DFT results

When PtTe₂Se₂ (space group C2/m, monoclinic) is calculated with r2SCAN+rVV10, the interband ε2 at 3 eV is 11 and the interband ε2 at 5 eV is 6.2.

When RbPbTaS₄ (space group P2₁/m, monoclinic) is calculated with r2SCAN meta-GGA, the r2SCAN band gap without spin-orbit coupling is 2.78 eV.

We ran r2SCAN meta-GGA on CaLa₂PdIn₃Ge₂ (space group Amm2, orthorhombic) and found that its magnitude of e²qQ/h at the La site is 15.8 MHz, its highest La NQR frequency is 3.20 MHz, its electric field gradient Vzz at Pd is 0.52 ×10²¹ V/m², its EFG asymmetry (Pd) is 0.63, its magnitude of e²qQ/h at the Pd site is 8.26 MHz and its highest Pd NQR frequency is 2.32 MHz.

When Ta₂PdPt (space group Cmmm, orthorhombic) is calculated with r2SCAN meta-GGA (remark: metallic, and in good metals electrons carry most of the heat), the κe (Wiedemann–Franz, 300 K) is 54 W/mK, the Pugh's ratio B/G is 2.40, the longitudinal acoustic velocity is 4.72 km/s, the transverse sound velocity is 2.44 km/s, the average elastic wave velocity vm is 2.74 km/s, the TD is 323 K and the κ_min is 0.84 W/mK.

We ran r2SCAN meta-GGA on La3PtGa10 (space group Pmmm) and found that its free-carrier plasma frequency is 3.18 eV, its rms band velocity at the Fermi level is 5.32 ×10⁵ m/s, its resistivity–mean free path product (ρλ) is 27.2 ×10⁻¹⁶ Ω m², its minimum plasma frequency is 2.00 eV, its largest intraband plasma frequency is 3.68 eV and its resistivity scaling figure of merit ρλ for the best axis is 20.2 ×10⁻¹⁶ Ω m².

We ran r2SCAN+U on K₃Sr₂NpO₆ (space group C2/m, monoclinic) and found that its saturation magnetic polarisation Js is 0.11 T.

We ran r2SCAN meta-GGA on VNi₂PdPt (space group P2₁/m, monoclinic) and found that its absorption cross section per unit volume of a small sphere in water from 400 to 700 nm is 9.3 μm²/μm³ and its absorption cross section per unit volume of a small sphere in water from 700 to 1350 nm is 2.8 μm²/μm³.

We ran r2SCAN meta-GGA on CoNiZn₆ (space group I4/mmm, tetragonal) and found that its enthalpy of formation is -0.06 eV/atom.

When Ti₂Mn₃Ge (space group P6₃/mmc, hexagonal) is calculated with r2SCAN meta-GGA, the D(EF) is 0.58 per eV per atom.

When LiLa₄CoO₈ (space group Cmmm, orthorhombic) is calculated with r2SCAN+U, the C11 is 243 GPa, the C12 is 104 GPa, the C13 is 89.3 GPa, the C22 is 282 GPa, the C23 is 98.7 GPa and the C33 is 208 GPa.

When BaNbF7 (space group P21/m) is calculated with r2SCAN meta-GGA, the bulk modulus B is 45 GPa.

When HfFe4Ga (space group F-43m) is calculated with r2SCAN meta-GGA, the interband ε2 at 0.5 eV is 87, the interband ε2 at 0.75 eV is 77, the interband ε2 at 1 eV is 46, the interband ε2 at 1.25 eV is 29, the interband ε2 at 1.5 eV is 29 and the interband ε2 at 2 eV is 23.

When InI (space group Cmcm, orthorhombic) is calculated with r2SCAN+rVV10, the magnitude of e²qQ/h at the I site is 23.2 MHz and the highest I NQR frequency is 6.58 MHz.

When Ni₁₂CuGa₃ (space group P4/mmm, tetragonal) is calculated with r2SCAN meta-GGA, the V/N is 11.0 Å^3/atom.

When C₄H₁₀Cl₂N₆O₄Zn (space group P2₁/c, monoclinic) is calculated with r2SCAN+rVV10, the Zn 3d electron count per atom (filled states) is 10, the Zn 3d-band center vs. VBM (occupied states) is -3.88 eV, the C 2p electron count per atom (filled states) is 1.7, the C 2p-band center vs. VBM (occupied states) is -6.36 eV, the O 2p electron count per atom (filled states) is 4.8 and the O 2p-band center vs. VBM (occupied states) is -3.27 eV.

When Mo₂MnGaN (space group P4/mmm, tetragonal) is calculated with r2SCAN meta-GGA, the electric field gradient Vzz at N is 0.97 ×10²¹ V/m², the EFG asymmetry (N) is 0.00, the magnitude of e²qQ/h at the N site is 0.480 MHz and the highest N NQR frequency is 0.360 MHz.

We ran r2SCAN meta-GGA on CaSc₂Se₃ (space group Immm, orthorhombic) and found that its electric field gradient Vzz at Ca is -1.02 ×10²¹ V/m², its EFG asymmetry (Ca) is 0.25, its magnitude of e²qQ/h at the Ca site is 1.00 MHz, its highest Ca NQR frequency is 0.214 MHz, its electric field gradient Vzz at Sc is 1.21 ×10²¹ V/m² and its EFG asymmetry (Sc) is 0.19.

When Ta₆NbPd (space group Cmmm, orthorhombic) is calculated with r2SCAN meta-GGA, the C44 is 57.9 GPa, the C55 is 56.2 GPa and the C66 is 48.4 GPa.

We ran r2SCAN+rVV10 on AgGa₅Se₈ (space group P-42m, tetragonal) and found that its NN Ga–Se separation is 2.38 angstrom and its NN Ag–Se separation is 2.61 angstrom.

We ran r2SCAN shifted to the HSE06 gap on K₂Mg(H₂P₂O₇)₂·2H₂O (space group P-1, triclinic) and found that its refractive index n (λ → ∞) is 1.50, its high-frequency dielectric constant ε∞ is 2.26, its n(589 nm) is 1.51, its double refraction at long wavelengths is 0.046, its Δn at 589 nm is 0.046 and its Abbe number Vd is 88.

When Ti₃CO₃ (space group P2₁/m, monoclinic) is calculated with r2SCAN meta-GGA, the energy width ΔE of the hyperbolic window is 0.48 eV and the interband ε2 averaged over 800–2500 nm is 21.

When CrMnRu₄Ga₂ (space group P4/mmm, tetragonal) is calculated with r2SCAN meta-GGA, the NN Mn–Ru separation is 2.58 angstrom, the NN Ru–Ga separation is 2.58 angstrom and the NN Cr–Ru separation is 2.59 angstrom.

We ran r2SCAN meta-GGA on Rb₂TlNpO₆ (space group I4/mmm, tetragonal) and found that its me* (DOS) is 48 m₀, its conduction band effective density of states Nc at 300 K is 8.4e+21 cm^-3, its gap to the next-higher conduction band is 0.66 eV, its effective mass (holes) is 2.6 m₀, its mh* (DOS) is 8.7 m₀ and its Nv at 300 K is 6.4e+20 cm^-3.

When Ca₂LaMn₃O₉ (space group Pnma, orthorhombic) is calculated with r2SCAN+U, the computed bandgap is 0.00 eV.